Ge2 Ru3 Si1 Zr3 [No. 189]
functional: GGA-PBEsol
energy of formation: -0.92 eV per atom

C1 Si10 Sn5 [No. 156]
functional: r²SCAN
volume: 22.8 Å³ per atom

Mo3 S4 Se2 Te2 W1 [No. 156], P3m1 ordering, 8% unlike pairs
functional: PET-OMat-S+D3(BJ) (machine-learned potential)
energy of formation: -0.69 eV per atom

Ru5 W2 [No. 166], +2.4% equibiaxial strain in (0001)
functional: PET-OMat-S (machine-learned potential)
energy relative to the unstrained cell: 26.81 meV/atom
mean in-plane stress, positive in tension: 11.70 GPa

cadmium metaborate (CdB2O4) [No. 87], -2.4% [001] uniaxial strain
functional: GGA-PBEsol
hole mass (harmonic mean over directions): 1.443 m_e
energy relative to the unstrained cell: 7.616 meV/atom
uniaxial stress, positive in tension: -9.414 GPa

S1 Sc2 Se2 [No. 160]
functional: vdW-DF2
hole mass (harmonic mean over directions): 0.514 m_e
shear modulus (Hill average): 16.47 GPa
Young's modulus (Hill average): 42.18 GPa
elastic constant C11: 95.28 GPa
elastic constant C12: 26.87 GPa

Be1 Cd6 Se7 [No. 146]
functional: GGA-PBEsol
elastic Debye temperature: 205.6 K

C40 NbSi2 [P6422]
functional: LDA
energy of formation: -0.64 eV per atom
lab value: formation enthalpy = -32.1 kcal/mol (298 K)

Ag1 La1 O1 Se1 [No. 129]
functional: GGA-PBEsol
mean electron mass: 0.24 electron masses

F6 Mo1 Ni1 [No. 148]
functional: r²SCAN
hole mass (harmonic mean over directions): 4.928 m_e
largest spin moment on one atom: 1.732 μB

gurimite (barium orthovanadate), +2% equibiaxial strain in (0001)
functional: HSE
strain normal to the (0001) plane: -1.296 %

D0a TaNi3, +1% [100] uniaxial strain
functional: r²SCAN
longest distance from Ni to its first shell of neighbours: 2.666 Å
mean transverse strain: -0.267 %

spinel zinc gallium oxide [No. 227], +1% equibiaxial strain in (001)
functional: r²SCAN
remark: doubtful
hole mass (harmonic mean over directions): 1.611 m_e

Au1 C1 Cr1 Sc2 [No. 65], two-up, one-down spin sequence
functional: r²SCAN
remark: doubtful
volume: 16.1 Å³ per atom

Al3 Cu3 Ru1 [No. 160], -1% [11-20] uniaxial strain
functional: r²SCAN
volume: 13.3 Å³ per atom

Al5 Ti2 [No. 166]
functional: MACE-MPA-0 (machine-learned potential)
bulk modulus: 93 GPa